Simulation summary

Crystal	Space group	Theory	Remark	Effective mass of electrons [m0]
ordered CdSe0.2Te0.8	No. 160	HISS	-	0.13
Mg3SnTe4	I-42m	DFT (r2SCAN)	-	0.53
ordered K0.5Li0.5TlO	No. 8	EV93	-	0.51
LaLuCu2O2Te2	No. 99	DFT (r2SCAN)	-	1.30
ordered BeHg0.5Zn0.5Te2	No. 8	DFT (r2SCAN)	doubtful	0.23
ordered Sn0.5Ge0.5S2	No. 112	WC	-	0.23
Fr2AgBiBr3Cl3	No. 42	DFT-PBEsol	-	0.32
ordered MgAgGaSe1.5S1.5	No. 1	r2SCAN+D3(BJ)	-	0.19